DFT results

gas-phase dissociation Si(vinyl)F3 → Si(vinyl)F2 + F by CCSD(T)//ωB97X-D3(BJ) (remark: not checked against measurements) -> dissociation energy at 0 K 7.08 eV
O vacancy in a stack of amorphous Al2O3 sandwiched between TiN(001) electrodes, 3.5 Å from the electrode's outer plane at interface 2, in the amorphous Al2O3, at a site bonded to 3 Al, 8.6×10¹³ per cm² by DFT-HSE06 (remark: one site in one model; not checked against measurements) -> E_f(E_F,electrode) relative to molecular O2 6.08 eV, ΔE_scav for this O taking an inner N site of the electrode, with the N displaced towards or into the interface, negative if favorable 6.94 eV, ΔE_scav for O from this site into a N vacancy already present in the electrode (< 0 favourable) 2.06 eV, energy to move O from this site to the nearer interface (negative if favorable) 1.83 eV
ferroelectric orthorhombic HfO2, Na_Hf by DFT-HSE06 (remark: this charge state isn't settled) -> nearest-neighbour Na–O distance, charge state +1 2.06 Å, displacement of Na from the lattice site in charge state +1 0.33 Å, nearest-neighbour Na–O distance, charge state -1 2.06 Å, displacement of Na from the lattice site in charge state -1 0.25 Å, nearest-neighbour Na–O distance, charge state -3 2.17 Å, displacement of Na from the lattice site in charge state -3 0.07 Å
amorphous gallium zinc oxide (2:1 Ga:Zn) with one O replaced by F, at an O site originally bonded to Ga at 1.85 Å, Ga at 2.03 Å, Zn at 2.12 Å, Zn at 2.15 Å, Fermi level at the conduction band minimum, against ½F2 and ½O2 by DFT-HSE06 (remark: a learned potential made the glass; not checked against measurements; one site in one model) -> defect formation energy, q = +1 -0.48 eV
(31-44) twin boundary in hcp Hf by DFT-r2SCAN (remark: may depend on the cell's size) -> radius of the largest interstitial hole, to the nearest nucleus 2.25 Å
Cu(C2H5)* → Cu(C2H4)* + H* on Cu(111) by harmonic transition-state theory on RPBE//rev-vdW-DF2 (remark: the barrier may be too low, as DFT didn't follow the whole path) -> log10(k_f/s⁻¹) at 200 °C 3.8, log10(k_f/s⁻¹) at 300 °C 5.3, log10(k_f/s⁻¹) at 400 °C 6.4, log10 of the site-normalized backward rate constant in s⁻¹ at unit coverages, 300 °C 4.0
amorphous In-Ga-Zn oxide (In:Ga:Zn = 3:1:2), O atom (of a hydroxyl; neighbours Zn at 2.14 Å (which has 5 O), In at 2.15 Å (6 O), In at 2.57 Å (6 O); H at 0.979 Å; 0.98 Å from the defect) at interstitial H (charge +1; as a hydroxyl; nearest metals Zn at 2.4 Å, In at 2.5 Å, In at 2.7 Å, Ga at 3.0 Å and In at 3.0 Å), 1 eV broadening, energy scale calibrated to ZnO's measured peak by r2SCAN with a full core hole (remark: such values missed their lab check; a learned potential made the glass) -> O K-edge absorption threshold (taken at a cross-section of 0.25 Mb) 532.97 eV, O K-edge XAS centroid (528–548 eV) 539.06 eV, energy of the 1st of 3 peaks in the oxygen K-edge X-ray absorption spectrum 535.3 eV, energy of the 2nd of 3 peaks in the O K-edge XANES 539.0 eV, O K-edge XANES peak position (peak 3 of 3) 547.1 eV
regular aluminum-oxygen bond near the interface of amorphous Al2O3 on amorphous In3GaZn2O8, 0.0 Å into the amorphous Al2O3 from interface 1, total charge 0, reaction: among the atoms of Al-O + HF, a step that breaks Zn-O, Zn-O, O-H, O-Al and Al-O and forms Ga-O, Zn-O, Zn-O, Zn-O, O-H and Al-O by DFT-HSE06 (remark: one path at one site in one model; a more direct path may be much lower; may include a change elsewhere in the stack; not checked against measurements) -> apparent activation energy relative to the separated neutral site and gas-phase HF 0.72 eV
methylated a-SiO2 (SiOCH model) with 2.8 Si-CH3 and 1.4 OH per nm², reaction O-H* + Ge2H6 → O-GeH3* + GeH4, 1.45 nm² cell, gas at 10 Pa by transition-state theory on r2SCAN+rVV10 (remark: this method missed its lab check on sticking probabilities; one patch of a glass that a learned potential made; the slab may have a lower form; with estimated vibrations) -> log10(ν / s⁻¹) of the reaction out of the adsorbed state at 250 °C 12.2, log10 of the rate constant from the adsorbed state in s⁻¹ at 250 °C -7.2
clean In2O3(111) slab with the bixbyite structure, ligand transfer O* + SOCl2 → O-SOCl* + Cl*, which hands Cl to a top In atom (originally bonded to 5 O), 1.78 nm² cell by transition-state theory on rev-vdW-DF2//r2SCAN+rVV10 (remark: not checked against measurements; the barrier may be largely the molecule's release from another site; the ligand ends on another atom) -> log10 of the reaction rate per free site (s⁻¹) from the gas at 1 Torr and 150 °C 3.0, log10 of the reaction rate per free site (s⁻¹) from the gas at 1 Torr and 250 °C 2.6, log10 of the reaction rate per free site (s⁻¹) from the gas at 1 Torr and 350 °C 2.4, log10 of the kinetic constant in s⁻¹ for the adsorbed molecule passing over the barrier at 150 °C 5.9, log10 of the kinetic constant in s⁻¹ for the adsorbed molecule passing over the barrier at 250 °C 7.2, log10 of the kinetic constant in s⁻¹ for the adsorbed molecule passing over the barrier at 350 °C 8.2
the gas-phase ligand exchange WCl6 + Zn(C2H5)2 → W(C2H5)Cl5 + Zn(C2H5)Cl by ωB97M-V//ωB97X-D3(BJ) (ωB97X-V for some structures) -> Eckart tunneling correction factor for the highest transition state at 100 °C 1, Eckart tunneling correction factor for the highest transition state at 200 °C 1, Eckart tunneling correction factor for the highest transition state at 300 °C 1, Eckart tunneling correction factor for the highest transition state at 400 °C 1
GaN, F_N, net spin 1 μB at charge +1 and 0 μB at charge 0 by DFT-HSE06 (remark: one charge is never the lowest (negative U); such barriers missed their lab check, and real ones can be far lower) -> classical barrier for electron capture at charge state +1 (configuration-coordinate diagram) 0.02 eV, activation barrier for capture of an electron at charge +1, Marcus model 0.03 eV, classical thermal barrier for hole capture from the 1D configuration-coordinate model, starting charge state 0 0.45 eV, Marcus barrier for hole capture in charge state 0 0.45 eV